Task: estimate the r2SCAN result for ordered Nb0.5Ta0.5Ru2 [No. 38] (remark: doubtful: the cell and its end members may not have kept one structure).
Answer: energy of mixing from NbTa5 and NbRu5 in the Cmmm structure -86.94 meV/atom